Relaxed structures from a DFT study of a Ga dangling bond (backed by three N) near the interface of SiO2 on the polar faces of Al0.25Ga0.75N

They can include metastable forms and reference structures, such as a clean host or a free molecule. Learned potentials proposed many of the starting structures, and made any amorphous part.

A reaction's end (Al20Ga59H8N75O73Si33), relaxed in r2SCAN:
268
Lattice="11.4786 0 0 -0.4415 11.4701 0 0.8757 -0.6175 24.9292" pbc="T T T"
N 2.261 8.83 0.432
N 8.457 7.17 0.489
N 4.582 11.047 0.571
N 9.361 4.147 0.668
N 6.205 4.883 0.732
N 3.258 5.708 0.701
N 0.12 6.437 0.681
N 5.387 7.917 0.668
N 0.993 3.384 0.831
N 10.714 9.551 0.827
N 7.741 10.309 0.824
N 1.834 0.402 0.853
N 10.332 1.126 0.917
N 7.182 1.892 0.853
N 4.09 2.688 0.944
Ga 7.991 5.396 1.242
Ga 1.88 7.02 1.245
Ga 10.254 7.7 1.218
Ga 4.056 9.283 1.198
Ga 6.75 0.072 1.331
Ga 3.701 0.837 1.288
Ga 11.113 4.689 1.317
Ga 7.178 8.503 1.295
Al 1.01 10.054 1.265
Al 0.552 1.647 1.444
Ga 8.968 2.382 1.388
Ga 2.743 3.967 1.409
Al 4.98 6.162 1.361
Al 9.443 10.844 1.412
Ga 5.869 3.159 1.485
N 7.986 5.436 3.228
N 1.927 6.999 3.236
N 10.228 7.707 3.195
N 7.11 8.472 3.241
N 4.06 9.212 3.202
N 1.054 9.971 3.183
N 6.725 0.078 3.282
N 3.679 0.843 3.266
N 0.581 1.636 3.307
N 8.923 2.396 3.331
N 2.761 3.987 3.343
N 11.123 4.679 3.264
N 4.96 6.205 3.263
N 9.395 10.783 3.286
N 5.861 3.195 3.397
Al 5.375 7.974 3.85
Ga 10.731 9.489 3.837
Ga 1.903 0.317 3.858
Ga 10.273 1.114 3.901
Ga 4.073 2.643 3.928
Ga 0.985 3.429 3.929
Ga 9.345 4.199 3.906
Al 6.271 4.963 3.909
Al 3.216 5.735 3.893
Ga 0.118 6.468 3.853
Ga 8.465 7.209 3.872
Al 2.335 8.745 3.859
Ga 7.61 10.262 3.892
Ga 4.524 11.008 3.896
Ga 7.159 1.863 3.951
N 1.883 0.325 5.808
N 10.258 1.103 5.835
N 6.27 4.957 5.807
N 3.182 5.739 5.798
N 0.135 6.435 5.829
N 8.464 7.228 5.824
N 5.359 8.009 5.763
N 2.351 8.719 5.788
N 10.713 9.496 5.786
N 7.56 10.295 5.847
N 7.132 1.827 5.889
N 4.061 2.636 5.87
N 0.946 3.437 5.861
N 9.39 4.203 5.853
N 4.541 10.992 5.864
Ga 0.553 1.616 6.433
Ga 8.922 2.389 6.435
Al 11.129 4.684 6.437
Al 1.875 6.963 6.402
Ga 10.244 7.72 6.423
Al 4.086 9.238 6.43
Ga 0.998 10.007 6.416
Ga 9.366 10.771 6.408
Al 6.705 0.074 6.462
Ga 3.649 0.829 6.457
Ga 5.839 3.173 6.486
Ga 2.733 3.943 6.451
Ga 8.024 5.447 6.502
Ga 4.957 6.23 6.495
Ga 7.12 8.491 6.475
N 11.126 4.652 8.322
N 1.876 6.937 8.306
N 4.117 9.209 8.347
N 9.357 10.761 8.341
N 6.69 0.091 8.358
N 3.61 0.868 8.42
N 0.574 1.573 8.373
N 8.914 2.378 8.353
N 5.801 3.209 8.447
N 2.763 3.898 8.395
N 10.206 7.736 8.367
N 7.074 8.461 8.439
N 0.991 10.057 8.386
N 7.976 5.421 8.455
N 5.003 6.224 8.493
Ga 10.237 1.089 8.938
Ga 0.061 6.449 8.921
Ga 2.324 8.731 8.891
Al 1.87 0.349 8.95
Ga 7.15 1.889 9.012
Al 4.062 2.652 8.964
Ga 0.976 3.38 9.016
Ga 9.359 4.152 9.014
Ga 3.219 5.668 9.039
Ga 10.67 9.507 8.993
Ga 7.584 10.267 8.979
Ga 4.5 11.014 9.012
Al 6.268 4.933 9.138
Ga 8.449 7.214 9.088
Al 5.367 7.987 9.139
N 10.227 1.101 10.843
N 4.031 2.662 10.825
N 11.569 6.477 10.84
N 2.283 8.678 10.845
N 1.859 0.344 10.875
N 7.21 1.891 10.95
N 9.383 4.089 10.931
N 7.605 10.279 10.893
N 0.945 3.292 10.963
N 3.147 5.705 11.037
N 8.469 7.217 11.029
N 10.682 9.54 10.985
N 4.451 10.987 11.01
N 6.274 4.918 11.101
N 5.292 8.054 11.115
Al 1.806 6.934 11.208
Ga 1.005 10.011 11.31
Ga 3.645 0.905 11.388
Ga 6.711 0.108 11.52
Al 0.472 1.526 11.493
Al 8.965 2.35 11.545
Ga 11.151 4.66 11.511
Ga 9.338 10.824 11.508
Ga 5.795 3.071 11.604
Ga 2.696 3.862 11.677
Ga 8.125 5.393 11.695
Ga 10.251 7.713 11.717
Ga 7.158 8.524 11.667
Al 3.896 9.28 11.697
Ga 4.937 6.207 11.806
O 11.708 0.945 13.119
O 5.316 2.155 13.139
O 9.306 2.137 13.236
H 2.754 3.748 13.197
O 11.44 5.167 13.23
H 10.5 7.872 13.22
O 2.914 9.464 13.2
O 6.909 -0.115 13.28
H 2.739 0.68 13.346
O 8.763 5.31 13.393
O 7.538 8.895 13.425
H 3.304 1.17 13.481
O 5.002 6.151 13.635
O 9.082 11.04 13.677
Si 10.306 1.083 13.926
Si 7.505 10.388 14.014
Si 10.159 5.262 14.2
Si 5.411 2.391 14.73
Si 3.153 9.286 14.818
O 6.524 3.57 14.911
Si 4.295 6.349 15.074
O 3.528 7.762 15.096
O 4.379 10.289 15.056
O 3.896 2.734 15.217
O 10.281 4.005 15.211
O 10.212 6.562 15.206
O 3.114 5.234 15.261
O 10.701 1.459 15.448
O 5.876 1.146 15.647
O 7.001 10.47 15.555
O 1.289 3.204 15.658
Si 2.811 3.754 15.845
O 1.897 9.592 15.813
Si 5.507 11.031 15.93
Si 11.193 2.938 15.98
O 7.943 5.566 16.034
Si 7.31 4.065 16.228
O 5.291 6.398 16.385
Si 9.107 6.685 16.366
O 8.73 8.27 16.57
O 10.95 9.734 16.711
O 8.335 2.953 16.798
Si 1.013 9.449 17.176
O 3.073 3.82 17.419
O 6.174 4.181 17.389
Si 9.514 9.42 17.419
O 5.115 10.673 17.446
O 10.814 3.029 17.566
O 8.602 10.735 17.725
Si 5.77 5.697 17.789
O 9.656 6.239 17.827
O 1.107 7.993 17.939
Si 9.279 2.941 18.127
O 1.511 10.587 18.244
O 7.085 6.27 18.599
Si 3.222 4.657 18.772
O 4.515 5.642 18.795
O 9.934 8.92 18.909
Si 5.492 -0.36 18.997
O 9.105 1.583 18.966
O 1.933 5.614 18.953
Si 8.612 5.783 18.986
Si 8.562 0.072 19.075
O 8.809 4.171 19.091
O 4.542 0.952 19.156
O 6.99 0.099 19.344
Si 1.467 7.124 19.286
Si 1.75 -0.322 19.764
O 4.554 9.795 19.834
O 3.429 3.489 19.854
O 2.129 1.237 19.954
O 2.696 7.892 20
Si 3.611 1.907 20.1
Si 10.042 9.845 20.244
O 11.261 10.893 20.197
O 11.702 6.899 20.329
O 9.045 6.488 20.366
O 8.734 10.769 20.366
Si 3.349 9.177 20.732
O 2.233 10.345 20.82
Si 10.319 7.135 21.125
O 10.189 8.728 21.383
O 4.326 1.924 21.543
O 5.764 -0.251 22.086
O 3.662 8.702 22.265
Si 5.229 1.159 22.613
O 10.186 6.472 22.638
O 6.156 8.623 23.138
O 5.33 4.175 23.219
O 1.56 7.299 23.205
O 11.478 4.231 23.275
O 2.73 4.697 23.321
O 6.429 1.927 23.395
O 10.152 1.9 23.368
O 8.763 4.105 23.357
O 7.401 6.247 23.381
O 1.518 0.876 23.48
O 4.67 6.597 23.515
O 8.729 8.323 23.537
Si 2.68 8.383 23.536
Ga 5.988 10.356 23.514
O 8.172 -0.569 23.554
O 10.309 10.348 23.619
O 4.103 0.634 23.74
Ga 7.001 3.715 23.716
Ga 1.16 5.564 23.653
Si 8.958 6.74 23.676
O 1.955 9.853 23.659
Si 10.182 3.447 23.779
Si 4.181 5.067 23.825
Si 6.14 7.222 23.816
Ga 11.252 0.591 23.865
Si 2.68 -0.066 24.02
Si 8.834 9.849 23.982
H 1.897 2.754 24.734
H 11.537 9.026 24.735
H 8.015 1.249 24.756
H 5.064 2.121 24.861

A reaction's end (Al20Ga59H8N75O73Si33), relaxed in HSE06:
268
Lattice="11.4786 0 0 -0.4415 11.4701 0 0.8757 -0.6175 24.9292" pbc="T T T"
N 2.273 8.832 0.444
N 8.465 7.176 0.495
N 4.589 11.051 0.587
N 9.369 4.152 0.679
N 6.21 4.886 0.741
N 3.266 5.709 0.71
N 0.13 6.439 0.695
N 5.395 7.921 0.682
N 1.001 3.386 0.845
N 10.724 9.554 0.839
N 7.746 10.31 0.843
N 1.845 0.404 0.869
N 10.337 1.132 0.931
N 7.188 1.896 0.866
N 4.098 2.688 0.955
Ga 7.996 5.401 1.244
Ga 10.263 7.704 1.226
Ga 4.063 9.287 1.208
Ga 6.758 0.077 1.343
Ga 3.71 0.839 1.305
Ga 11.121 4.692 1.326
Ga 1.89 7.023 1.254
Ga 7.185 8.503 1.303
Al 1.019 10.055 1.273
Ga 8.973 2.388 1.397
Ga 2.753 3.968 1.417
Al 4.987 6.164 1.368
Al 9.452 10.848 1.42
Al 0.558 1.648 1.454
Ga 5.873 3.163 1.494
N 7.991 5.439 3.231
N 1.933 7.001 3.242
N 10.233 7.708 3.201
N 7.116 8.473 3.247
N 4.066 9.215 3.209
N 1.061 9.972 3.191
N 6.729 0.081 3.291
N 3.685 0.845 3.278
N 0.587 1.637 3.316
N 8.927 2.399 3.338
N 2.767 3.99 3.35
N 11.128 4.682 3.271
N 4.965 6.207 3.268
N 9.4 10.785 3.293
N 5.866 3.198 3.405
Ga 10.737 9.49 3.838
Ga 1.909 0.317 3.861
Ga 10.277 1.117 3.901
Ga 4.079 2.647 3.933
Ga 0.99 3.433 3.93
Ga 9.349 4.202 3.908
Al 6.276 4.965 3.912
Al 3.221 5.739 3.898
Ga 0.125 6.471 3.857
Ga 8.468 7.21 3.875
Al 5.38 7.976 3.853
Al 2.343 8.745 3.865
Ga 7.613 10.264 3.893
Ga 4.53 11.009 3.902
Ga 7.164 1.865 3.956
N 1.886 0.326 5.81
N 10.26 1.105 5.833
N 6.273 4.958 5.808
N 3.186 5.74 5.801
N 0.139 6.438 5.83
N 8.466 7.23 5.824
N 5.363 8.01 5.763
N 2.354 8.721 5.791
N 10.716 9.497 5.786
N 7.563 10.295 5.847
N 7.135 1.829 5.891
N 4.063 2.637 5.873
N 0.95 3.439 5.861
N 9.392 4.205 5.853
N 4.543 10.993 5.867
Ga 0.555 1.617 6.428
Ga 8.926 2.39 6.432
Ga 2.735 3.945 6.449
Al 11.132 4.684 6.433
Al 1.88 6.964 6.402
Ga 10.247 7.721 6.421
Al 4.091 9.238 6.428
Ga 1 10.008 6.414
Ga 9.368 10.773 6.403
Al 6.709 0.075 6.461
Ga 3.652 0.831 6.456
Ga 5.841 3.175 6.484
Ga 8.027 5.449 6.499
Ga 4.961 6.232 6.492
Ga 7.123 8.493 6.472
N 8.914 2.378 8.349
N 11.127 4.652 8.317
N 1.879 6.938 8.307
N 4.12 9.209 8.342
N 9.357 10.761 8.334
N 6.691 0.093 8.354
N 3.611 0.867 8.416
N 0.573 1.575 8.366
N 5.802 3.211 8.442
N 2.764 3.899 8.391
N 7.977 5.422 8.45
N 10.207 7.735 8.362
N 7.077 8.463 8.434
N 0.991 10.056 8.383
N 5.006 6.225 8.486
Al 1.869 0.352 8.938
Ga 10.237 1.089 8.927
Ga 0.063 6.449 8.91
Ga 2.329 8.733 8.884
Ga 7.151 1.891 9.004
Al 4.063 2.654 8.957
Ga 0.977 3.38 9.007
Ga 9.359 4.152 9.004
Ga 3.225 5.668 9.032
Ga 10.666 9.507 8.984
Ga 7.584 10.268 8.97
Ga 4.502 11.013 9.003
Al 6.269 4.934 9.134
Ga 8.448 7.214 9.081
Al 5.37 7.987 9.133
N 10.225 1.099 10.829
N 4.032 2.66 10.816
N 11.573 6.477 10.827
N 2.282 8.683 10.839
N 1.856 0.344 10.859
N 7.209 1.891 10.941
N 9.382 4.092 10.918
N 7.604 10.281 10.883
N 0.942 3.293 10.951
N 3.149 5.708 11.025
N 8.468 7.217 11.02
N 10.677 9.541 10.971
N 4.45 10.986 10.997
N 6.272 4.918 11.096
N 5.295 8.053 11.106
Al 1.809 6.936 11.184
Ga 0.997 10.013 11.279
Ga 3.64 0.902 11.362
Ga 6.71 0.107 11.508
Al 0.468 1.527 11.473
Al 8.967 2.352 11.526
Ga 11.149 4.661 11.5
Ga 9.336 10.825 11.498
Ga 5.795 3.07 11.594
Ga 2.694 3.864 11.659
Ga 8.124 5.392 11.684
Ga 10.253 7.712 11.701
Ga 7.16 8.528 11.655
Al 3.899 9.279 11.688
Ga 4.936 6.209 11.798
O 11.707 0.939 13.095
O 5.314 2.175 13.137
O 9.317 2.144 13.213
H 2.749 3.746 13.184
O 11.422 5.174 13.217
H 10.508 7.869 13.208
O 2.942 9.444 13.201
O 6.9 -0.117 13.267
H 2.731 0.71 13.317
H 3.303 1.196 13.449
O 8.755 5.302 13.383
O 7.54 8.907 13.41
O 4.995 6.162 13.628
O 9.075 11.052 13.651
Si 10.309 1.088 13.901
Si 7.502 10.396 13.998
Si 10.148 5.262 14.19
Si 5.402 2.387 14.729
Si 3.16 9.267 14.817
O 6.511 3.563 14.926
Si 4.294 6.339 15.069
O 3.522 7.745 15.108
O 4.383 10.263 15.074
O 3.887 2.722 15.22
O 10.287 4.01 15.203
O 3.12 5.219 15.244
O 10.192 6.561 15.195
O 10.705 1.463 15.421
O 7.005 10.479 15.54
O 5.862 1.133 15.633
O 1.288 3.201 15.656
Si 2.807 3.749 15.841
O 1.898 9.574 15.806
Si 5.509 11.024 15.926
Si 11.192 2.936 15.967
O 7.931 5.564 16.032
Si 7.303 4.063 16.233
O 5.286 6.38 16.383
Si 9.096 6.679 16.361
O 8.731 8.264 16.574
O 10.957 9.713 16.709
O 8.336 2.958 16.792
Si 1.021 9.433 17.17
O 3.062 3.832 17.413
O 6.178 4.176 17.399
Si 9.521 9.411 17.417
O 5.134 10.675 17.447
O 10.81 3.016 17.552
O 8.615 10.728 17.722
Si 5.769 5.69 17.79
O 9.646 6.229 17.817
O 1.122 7.985 17.945
Si 9.279 2.938 18.117
O 1.512 10.578 18.231
O 7.083 6.262 18.601
Si 3.223 4.651 18.772
O 4.515 5.634 18.794
O 9.938 8.918 18.906
Si 5.507 -0.373 18.998
O 9.097 1.581 18.951
O 1.936 5.605 18.974
Si 8.61 5.774 18.979
Si 8.573 0.066 19.067
O 8.815 4.164 19.085
O 4.563 0.94 19.164
O 7.005 0.074 19.349
Si 1.474 7.118 19.293
Si 1.761 -0.336 19.751
O 3.439 3.471 19.839
O 4.564 9.786 19.837
O 2.147 1.22 19.945
O 2.708 7.879 20.002
Si 3.624 1.894 20.096
Si 10.051 9.843 20.236
O 11.277 10.88 20.192
O 11.706 6.907 20.333
O 9.052 6.48 20.354
O 8.755 10.779 20.358
Si 3.357 9.164 20.73
O 2.239 10.328 20.803
Si 10.315 7.137 21.118
O 10.179 8.728 21.376
O 4.33 1.92 21.543
O 5.772 -0.24 22.112
O 3.66 8.698 22.266
Si 5.227 1.168 22.623
O 10.172 6.482 22.632
O 5.348 4.207 23.218
O 1.574 7.301 23.23
O 6.155 8.63 23.164
O 11.477 4.253 23.291
O 2.746 4.702 23.335
O 6.415 1.946 23.407
O 10.174 1.914 23.381
O 8.768 4.109 23.376
O 7.405 6.258 23.394
O 1.524 0.872 23.51
O 4.671 6.613 23.538
Si 2.695 8.383 23.549
Ga 5.998 10.364 23.532
O 8.18 -0.565 23.583
O 8.728 8.331 23.553
Ga 7.006 3.724 23.723
Ga 1.179 5.566 23.668
Si 8.96 6.75 23.682
O 1.98 9.856 23.679
O 10.313 10.351 23.652
O 4.104 0.645 23.751
Si 10.19 3.458 23.792
Si 4.193 5.079 23.836
Si 6.146 7.228 23.834
Ga 11.256 0.595 23.879
Si 2.691 -0.064 24.04
Si 8.839 9.852 24.006
H 11.547 9.036 24.75
H 8.02 1.25 24.772
H 1.903 2.746 24.75
H 5.075 2.111 24.874

A reaction's end (Al20Ga59H8N75O73Si33), relaxed in HSE06:
268
Lattice="11.4786 0 0 -0.4415 11.4701 0 0.8757 -0.6175 24.9292" pbc="T T T"
N 2.27 8.831 0.445
N 8.462 7.175 0.495
N 4.586 11.05 0.587
N 9.365 4.151 0.679
N 6.207 4.885 0.741
N 3.263 5.708 0.711
N 0.127 6.438 0.695
N 5.392 7.92 0.682
N 0.998 3.385 0.845
N 10.72 9.553 0.839
N 7.743 10.309 0.843
N 1.841 0.403 0.87
N 10.334 1.131 0.931
N 7.184 1.895 0.867
N 4.095 2.687 0.956
Ga 7.993 5.401 1.245
Ga 10.259 7.703 1.226
Ga 4.06 9.286 1.209
Ga 6.754 0.076 1.343
Ga 3.706 0.838 1.305
Ga 11.118 4.691 1.326
Ga 1.887 7.022 1.254
Ga 7.182 8.502 1.303
Al 1.016 10.054 1.273
Ga 8.97 2.388 1.397
Ga 2.75 3.967 1.417
Al 4.984 6.163 1.369
Al 9.449 10.847 1.42
Al 0.555 1.647 1.454
Ga 5.87 3.163 1.495
N 7.988 5.438 3.231
N 1.93 7 3.242
N 10.229 7.707 3.202
N 7.112 8.473 3.247
N 4.063 9.214 3.209
N 1.058 9.971 3.192
N 6.726 0.08 3.291
N 3.682 0.845 3.279
N 0.583 1.636 3.316
N 8.924 2.399 3.338
N 11.124 4.681 3.271
N 4.962 6.207 3.269
N 9.397 10.784 3.293
N 5.863 3.197 3.405
N 2.764 3.989 3.35
Ga 10.734 9.489 3.839
Ga 1.905 0.317 3.861
Ga 10.274 1.116 3.901
Ga 4.076 2.646 3.933
Ga 0.987 3.432 3.93
Ga 9.346 4.202 3.909
Al 6.273 4.965 3.912
Al 3.218 5.738 3.898
Ga 0.122 6.47 3.857
Ga 8.465 7.21 3.876
Al 5.377 7.975 3.853
Al 2.339 8.744 3.865
Ga 7.61 10.264 3.893
Ga 4.527 11.008 3.902
Ga 7.16 1.864 3.956
N 1.883 0.325 5.81
N 10.257 1.104 5.834
N 6.27 4.957 5.808
N 3.183 5.739 5.801
N 0.136 6.437 5.83
N 8.463 7.229 5.824
N 5.36 8.009 5.764
N 2.351 8.72 5.791
N 10.713 9.496 5.786
N 7.56 10.295 5.847
N 7.132 1.828 5.891
N 4.06 2.637 5.873
N 0.947 3.438 5.861
N 9.389 4.205 5.853
N 4.54 10.992 5.867
Ga 0.552 1.617 6.428
Ga 8.923 2.39 6.432
Ga 2.732 3.944 6.449
Al 11.129 4.684 6.433
Al 1.877 6.963 6.403
Ga 10.243 7.72 6.421
Al 4.088 9.237 6.428
Ga 0.997 10.007 6.414
Ga 9.365 10.773 6.403
Al 6.706 0.074 6.461
Ga 3.648 0.83 6.456
Ga 5.838 3.174 6.484
Ga 8.024 5.448 6.499
Ga 4.958 6.232 6.492
Ga 7.12 8.492 6.472
N 8.911 2.378 8.349
N 11.124 4.652 8.317
N 1.876 6.938 8.307
N 4.117 9.208 8.343
N 9.354 10.761 8.334
N 6.688 0.092 8.354
N 3.608 0.867 8.416
N 0.57 1.575 8.366
N 5.799 3.211 8.442
N 2.761 3.899 8.391
N 7.974 5.421 8.45
N 10.203 7.734 8.362
N 7.073 8.462 8.434
N 0.988 10.056 8.383
N 5.003 6.225 8.487
Al 1.866 0.352 8.937
Ga 10.234 1.089 8.927
Ga 0.059 6.448 8.91
Ga 2.326 8.733 8.884
Ga 7.148 1.89 9.004
Al 4.06 2.654 8.956
Ga 0.974 3.379 9.007
Ga 9.356 4.152 9.003
Ga 3.221 5.667 9.032
Ga 10.663 9.507 8.984
Ga 7.581 10.268 8.97
Ga 4.499 11.012 9.003
Al 6.266 4.934 9.134
Ga 8.445 7.213 9.081
Al 5.367 7.986 9.133
N 10.222 1.099 10.829
N 4.028 2.66 10.815
N 11.57 6.477 10.827
N 2.279 8.682 10.84
N 1.852 0.343 10.859
N 7.206 1.891 10.941
N 9.379 4.092 10.918
N 7.601 10.281 10.883
N 0.939 3.293 10.951
N 3.145 5.707 11.025
N 8.464 7.216 11.02
N 10.674 9.541 10.971
N 4.447 10.987 10.997
N 6.269 4.917 11.095
N 5.291 8.053 11.106
Al 1.806 6.935 11.184
Ga 0.994 10.013 11.279
Ga 3.637 0.902 11.363
Ga 6.707 0.107 11.508
Al 0.465 1.527 11.473
Al 8.964 2.352 11.526
Ga 11.146 4.66 11.5
Ga 9.333 10.825 11.498
Ga 5.791 3.069 11.594
Ga 2.691 3.863 11.658
Ga 8.12 5.392 11.684
Ga 10.25 7.712 11.7
Ga 7.157 8.528 11.655
Al 3.896 9.28 11.688
Ga 4.932 6.208 11.798
O 11.704 0.94 13.096
O 5.307 2.173 13.137
O 9.313 2.144 13.213
H 2.746 3.743 13.183
O 11.419 5.173 13.217
H 10.504 7.869 13.208
O 2.939 9.449 13.201
O 6.897 -0.118 13.267
H 2.724 0.711 13.316
H 3.3 1.191 13.45
O 8.751 5.301 13.383
O 7.538 8.906 13.41
O 4.992 6.159 13.628
O 9.072 11.052 13.65
Si 10.306 1.088 13.901
Si 7.5 10.396 13.998
Si 10.144 5.261 14.19
Si 5.397 2.384 14.728
Si 3.156 9.265 14.816
O 6.507 3.56 14.925
Si 4.288 6.337 15.067
O 3.507 7.739 15.1
O 4.388 10.25 15.076
O 3.883 2.719 15.222
O 10.283 4.01 15.203
O 3.117 5.215 15.244
O 10.188 6.56 15.195
O 10.7 1.463 15.421
O 7.006 10.48 15.54
O 5.855 1.129 15.63
O 1.283 3.199 15.657
Si 2.803 3.746 15.842
O 1.897 9.577 15.807
Si 5.508 11.021 15.927
Si 11.187 2.936 15.968
O 7.926 5.565 16.031
Si 7.298 4.064 16.231
O 5.279 6.384 16.382
Si 9.092 6.679 16.36
O 8.728 8.264 16.575
O 10.955 9.713 16.71
O 8.33 2.959 16.793
Si 1.018 9.434 17.171
O 3.057 3.831 17.414
O 6.172 4.179 17.396
Si 9.519 9.411 17.418
O 5.132 10.675 17.448
O 10.805 3.016 17.552
O 8.613 10.728 17.723
Si 5.764 5.692 17.788
O 9.641 6.228 17.816
O 1.119 7.986 17.945
Si 9.274 2.939 18.118
O 1.51 10.579 18.233
O 7.078 6.263 18.599
Si 3.219 4.651 18.773
O 4.51 5.635 18.793
O 9.937 8.919 18.907
Si 5.504 -0.373 18.999
O 9.093 1.581 18.952
O 1.932 5.605 18.974
Si 8.605 5.774 18.979
Si 8.57 0.066 19.067
O 8.809 4.165 19.086
O 4.56 0.94 19.165
Si 1.471 7.118 19.293
O 7.002 0.074 19.351
Si 1.758 -0.335 19.752
O 3.437 3.472 19.84
O 4.561 9.785 19.838
O 2.144 1.221 19.945
O 2.704 7.879 20.004
Si 3.622 1.894 20.097
Si 10.048 9.844 20.237
O 11.274 10.88 20.193
O 11.701 6.907 20.332
O 9.047 6.481 20.353
O 8.752 10.78 20.359
Si 3.353 9.165 20.731
O 2.237 10.329 20.804
Si 10.311 7.137 21.117
O 10.176 8.727 21.377
O 4.326 1.92 21.544
O 5.768 -0.24 22.112
O 3.657 8.698 22.267
Si 5.224 1.167 22.624
O 10.168 6.481 22.631
O 5.345 4.207 23.218
O 1.572 7.3 23.23
O 6.152 8.63 23.164
O 11.474 4.253 23.291
O 2.743 4.701 23.336
O 6.412 1.945 23.407
O 10.171 1.913 23.381
O 8.765 4.108 23.376
O 7.401 6.258 23.395
O 1.521 0.871 23.511
O 4.668 6.612 23.539
Si 2.692 8.382 23.549
Ga 5.994 10.363 23.532
O 8.177 -0.566 23.583
O 8.725 8.33 23.554
Ga 7.003 3.724 23.723
Ga 1.176 5.565 23.669
Si 8.957 6.749 23.682
O 1.976 9.855 23.679
O 10.309 10.35 23.652
O 4.101 0.644 23.751
Si 10.187 3.457 23.792
Si 4.19 5.078 23.837
Si 6.143 7.227 23.834
Ga 11.253 0.594 23.88
Si 2.688 -0.065 24.041
Si 8.835 9.851 24.006
H 11.543 9.034 24.75
H 8.017 1.25 24.773
H 1.901 2.745 24.751
H 5.072 2.11 24.874
